Ca3MgCdO5 [Cm, monoclinic] by r2SCAN => crystallographic density D_x 4.39 g/cc, energy above the convex hull of competing phases 57 meV atom⁻¹, E_coh 5.05 eV/atom
Ba2CaLa5Ga12 [R-3m, rhombohedral] by r2SCAN+rVV10 => crystallographic density D_x 5.55 g/cc, energy above the convex hull of competing phases 27 meV atom⁻¹, E_coh 3.91 eV/atom, total DOS at the Fermi energy 0.59 per eV per atom
Ge2Sb2O9 [C2/c] by r2SCAN => crystallographic density D_x 6.51 g/cc, energy above the convex hull of competing phases 33 meV atom⁻¹, E_coh 4.52 eV/atom
CsZr3CoP2S2 [R-3m, rhombohedral] by PBEsol => crystallographic density D_x 5.61 g/cc, energy above the convex hull of competing phases 23 meV atom⁻¹, total DOS at the Fermi energy 0.26 per eV per atom